Within r2SCAN meta-GGA, In<sub>5</sub>La<sub>3</sub>Ni (P31m) is found to have a density of states within about 0.4 eV of the Fermi level of 0.500 states/eV per atom. Within HSE06 hybrid DFT, a (001) slab of In<sub>2</sub>IrSr (about 8 Å thick, with Cd for the outermost In) is found to have a work function of 3.5 eV. Within r2SCAN meta-GGA, a Cd<sub>2</sub>Hg<sub>3</sub>S<sub>3</sub>Se<sub>2</sub>(010) slab (Imm2) (6.3 Å film) is found to have an electron affinity of 4.5 eV. IrRhTa<sub>6</sub> (Pm-3) was studied in OFR2 (remark: doubtful: it includes the strain energy of another functional's geometry), where its energy of mixing from Ta3Ir and Ta3Rh in the Pm-3n structure equals 0.588 meV/atom. Neutral copper at an interstitial site in Cd<sub>2</sub>Hg<sub>2</sub>STe<sub>3</sub> (Pmm2) (32-atom cell, from the pure elements) was studied in r²SCAN+SOC (remark: doubtful: it includes the strain energy of another functional's geometry), where its formation energy equals 1.5 eV. Within SevenNet-l3i5 (machine-learned potential), a neutral silicon-on-manganese antisite (site 1 of 3) in Co<sub>6</sub>Mn<sub>5</sub>Si (Immm) (24-atom cell, from the pure elements) is found to have a formation energy of -1.0 eV. Within DFT (PBEsol), an Ag<sub>2</sub>Pd<sub>3</sub>Y<sub>3</sub>(10-11) slab (P6<sub>3</sub>/mcm) (6.6 Å film) is found to have a density of states within about 0.2 eV of the Fermi level of 0.625 states/eV per atom. Within r2SCAN meta-GGA, a neutral platinum-on-iron antisite (next to 13 Fe and 1 Pt) in Fe<sub>8</sub>Pt (I4/mmm) (27-atom cell) is found to have a density of states within about 0.4 eV of the Fermi level of 0.512 states/eV per atom, a spin polarisation near the Fermi level of -50.00 %, a net spin moment of the cell of 65.66 μB and a largest spin moment on one atom of 2.952 μB.